Computed values

Formula  Space group  System  Functional  Remark  Result
Si–H bond scission by HF(aq) in the SiH(GeH3)(OH)–H cluster model of SiGe  -  explicit solvation by 3 further H2O, 1 mol dm⁻³ etchant, by an associative mechanism  PBE0-D3(BJ)/SMD//B3LYP-D4  this method missed its lab check; in ωB97M-V/SMD it lies below a neighboring minimum, so is no barrier from that side  free energy of activation from the separated reactants to the first transition state at 25 °C (Si–F bond formation with 2 hydrogen transfers) 54.4 kJ/mol
In-Zn-O in the amorphous phase (In:Zn at. ratio 5:1)  -  O atom (neighbours In at 2.10 Å (which has 5 O), In at 2.17 Å (6 O), In at 2.24 Å (6 O), In at 2.26 Å (6 O)), quenched structure 4, no defects, broadening of 1 eV, energy axis shifted so the ZnO peak matches experiment  LAK with a full core hole on r²SCAN geometries  not checked against measurements; a learned potential made the glass  cross section at the 1st of 4 maxima in the O K-edge NEXAFS spectrum 1.10 Mb; σ_abs at O K-edge peak 2 of 4 0.58 Mb; O K-edge absorption cross section at the 3rd of 4 peaks 0.89 Mb; cross section at the 4th of 4 maxima in the O K-edge XANES 0.47 Mb
the aqueous conversion of [Mg(NO3)(OH)(H2O)4] (octahedral, singlet, ligand bound by 1 O) to [Mg(NO3)(OH)(H2O)3] (octahedral, singlet, ligand bound by 2 O)  -  balanced by liquid water; ligand, in any protonation state: nitrate  ωB97M-V/SMD//B3LYP-D4 with 12 explicit outer waters and a learned potential's vibrations  not checked against measurements; unsure by about 10 kJ/mol  ΔG⦵ at 25 °C 11.0 kJ/mol
BN  F-43m  C on B's site next to interstitial H, charge 0, C3v symmetry, local vibrational mode: the highest of 2, mainly a stretch of C-H  r2SCAN  rough, as the stretch pulls hard on its neighbours  harmonic vibrational frequency 2807 1/cm; harmonic wavenumber with deuterium substituted for the hydrogen atom of the defect 2055 1/cm; harmonic LVM frequency (defect carbon as ¹³C instead of ¹²C) 2802 1/cm
sphalerite-type ZnS with Cd occupying 33.3% of the cation sublattice  -  relaxed lattice parameters and positions (zero stress), one Zn32Cd16S48 SQS, no configurational averaging  r²SCAN+rVV10  -  effective coordination number of Zn 4.0; average length of bonds to Zn 2.337 Å; effective coordination number of Cd 4.0; average length of bonds to Cd 2.514 Å; effective coordination number of S 3.9; average length of bonds to S 2.381 Å
initially clean Ir(100) after adsorption of 6.8 F atoms per nm²  -  reaction F(g) → F(surface), surface unit cell of 1.18 nm²  rev-vdW-DF2//r²SCAN+rVV10  r2SCAN+rVV10 missed its lab check  mean differential reaction energy over the range from zero to this coverage -3.86 eV
transformation of surface-bound Hf(NH3)Br4 into surface-bound Hf(HBr)(NH2)Br3 on the hafnium/nitrogen-terminated (100) face of HfN  -  -  rev-vdW-DF2  -  N–H distance in the transition state, breaking bond 2.27 Å; length of the forming Br-H bond in the transition state 1.45 Å; imaginary frequency of the transition state (magnitude, rigid slab) 180 1/cm; total net Bader charge of the adsorbed species in the TS geometry -0.83 e; ΔE_ZPE‡ for the forward reaction -0.18 eV
C_Si at the coincidence-site interface between C54 TiSi2(001) and 3C-SiC(111) terminated by Si  -  0.59 nm² per solute atom, 3:7 coincidence of surface unit cells, 10.7° in-plane rotation, strain in SiC of 1.6% and 1%, a-axis shortest and c-axis longest  PBEsol  the same calculation in r2SCAN missed its lab check; an idealized interface, with no sites tried inside the SiC; includes a transfer of charge that parted faces wouldn't have  free-surface minus interface segregation energy per solute atom (Rice-Wang, negative = embrittling), with the solute on the SiC fracture surface 0.57 eV
beta-Si3N4  P63/m  interstitial Ta, net spin 1 μB at charge 0 and 0 μB at charge -1, in a metastable form at charge -1  DD-r²SCAN  one charge is never the lowest (negative U)  ΔQ (0/-1) 0.74 amu^½ Å; maximum displacement of any atom between the q = 0 and q = -1 geometries 0.05 Å
Ga-Zn-O in the amorphous phase (Ga:Zn at. ratio 2:1)  -  Ga atom (bonded to 4 O; 3.17 Å from the defect) at interstitial H (charge -1; as a hydroxyl; nearest metals Ga at 2.4 Å, Zn at 2.7 Å, Ga at 2.7 Å, Ga at 3.0 Å and Zn at 3.1 Å)  HSE06 on r²SCAN geometries  such values missed their lab check; a learned potential made the glass; metals trap two of the electrons  ⁷¹Ga NMR quadrupolar coupling parameter C_Q -23.3 MHz
amorphous SiO2 with one OH group to six Si, containing one interstitial Ni atom  -  +2 charge state, Fermi level at the middle of the gap, averaged over supercells using the most stable site in each  HSE06 on r²SCAN geometries  not checked against measurements; the glass is a bond-switching model  formation energy with μ_Ni set to the energy of an isolated Ni atom -1.50 eV
monoclinic Ga2O3  -  Fe on the Ga site next to Al on the Ga site, defect charge 0, S = 5/2, Ga positions (6 × O, d_avg = 2.00 Å) and (6 × O, d_avg = 2.00 Å), ~C1 point symmetry  DD-PBE0 on HSE06 geometries  -  combined contribution of all aluminum atoms to the net spin magnetisation 0.00 electrons; combined contribution of all iron atoms to the net spin magnetisation 4.32 electrons; combined contribution of all gallium atoms to the net spin magnetisation 0.03 electrons; combined contribution of all oxygen atoms to the net spin magnetisation 0.64 electrons
protolytic elimination of CH4 from Sn(CH3)3F + HF to form Sn(CH3)2F2 in the gas phase  -  -  r²SCAN-D4//ωB97X-D3(BJ)  the same calculation in ωB97M-V missed its lab check on activation energies  enthalpy barrier at 298 K with respect to the free reactants on the singlet potential energy surface 46.4 kJ/mol
In-Ga-O in the amorphous phase (In:Ga at. ratio 1:5)  -  O atom (bonded to 3 Ga; 3.81 Å from the defect) at an O vacancy holding two H (charge +2; as one H on metal and a hydroxyl; the missing O was bonded to 1 In and 2 Ga; nearest metals Ga at 1.8 Å, Ga at 1.9 Å, In at 2.3 Å, Ga at 3.1 Å and Ga at 3.3 Å)  r2SCAN  not checked against measurements; a learned potential made the glass; without the cell's charged background, about 0.2 eV higher per unit of positive charge; with the core hole its sign may differ  O 1s binding energy shift in the initial-state approximation, relative to the O mean in the pristine film 0.42 eV; defect-induced initial-state shift in the O 1s binding energy of the same atom 0.18 eV
gaseous SbMe2(NEtMe)  -  name: (ethylmethylamido)dimethylantimony  binary-encounter-Bethe (BEB) theory on G0W0 levels//ωB97X-D3(BJ)  not checked against measurements  total electron-impact ionization cross section at 10 eV 0.668 Å²; total electron-impact ionization cross section at 12 eV 1.75 Å²; total electron-impact ionization cross section at 15 eV 4.19 Å²; total electron-impact ionization cross section at 20 eV 9.57 Å²; total electron-impact ionization cross section at 30 eV 17.0 Å²; total electron-impact ionization cross section at 50 eV 22.4 Å²
α-quartz O2Si  -  Ag on the Si site, net magnetization 2 μB (q = +1), 1 μB (q = 0)  DD-r²SCAN  the same atoms are lower as another defect  (+/0) defect level above the top of the valence band 2.76 eV; (+/0) defect level below the bottom of the conduction band 7.83 eV